DFT results

Compound  Symmetry  System  observed  Theory  Result
HgGa<sub>4</sub>As<sub>4</sub>S  R3m  -  -  HSEsol  theoretical minimum direct band gap 0.988 eV
InGa<sub>2</sub>As<sub>2</sub>Sb  Cm  (010) surface plane, 6.3 Å thick layer  -  r2SCAN meta-GGA  theoretical minimum direct band gap 0.970 eV
BiInO3  Pnma  (001) surface, 8.4 Å film  -  HSE06 hybrid DFT  theoretical minimum direct band gap 3.609 eV
CaHfO<sub>3</sub> (calcium hafnium oxide)  R-3  -  -  HSE06 hybrid DFT  theoretical minimum direct band gap 6.746 eV
K2HgTe2  C2/m  (010) surface, 14.1 Å film  -  HSE06 hybrid DFT  theoretical minimum direct band gap 2.488 eV
RaGaAs  P3m1  (11-20) surface, 6.5 Å film  -  HSE06 hybrid DFT  theoretical minimum direct band gap 0.929 eV
IrPTe  Pca2<sub>1</sub>  -  -  GW (G₀W₀@r2SCAN)  theoretical minimum direct band gap 1.913 eV
ZnSe (zinc monoselenide)  R3m  (11-20) surface plane, 8.0 Å thick layer  bulk ZnSe (F-43m): band gap 2.67 eV (300 K, direct)  DFT-LDA  theoretical minimum direct band gap 2.251 eV
NaLi2Sb  Fm-3m  -  -  HISS+SOC  theoretical minimum direct band gap 2.660 eV
Hg<sub>4</sub>TeSO<sub>8</sub>  P2  two-dimensional structure, 1 monolayer  -  DFT-LDA  theoretical minimum direct band gap 2.234 eV
OsSi<sub>2</sub> (osmium disilicide)  Cmce  -  -  optB86b-vdW  theoretical minimum direct band gap 0.929 eV
orthorhombic Zn₃SSeTe  Imm2  -  -  HSE06 hybrid DFT  theoretical minimum direct band gap 2.045 eV; reciprocal of the direction-averaged inverse hole effective mass 0.306 m_e